When a surface Si atom (bonded to 3 N, and to N of the adsorbate; 0.2 Å above the adsorbate-free surface's top heavy atom) beside intact adsorbed aniline on beta-Si3N4 (10-10) (clean surface) (at a coverage of 0.76/nm²) is calculated with r²SCAN+rVV10 (remark: at best metastable, as a reacted form is lower; a bond of the surface opens), the shortest Si–N bond is 1.66 Å, the length of the longest silicon–nitrogen bond is 1.69 Å and the distance from surface Si to the bonded N atom of the adsorbate is 1.94 Å.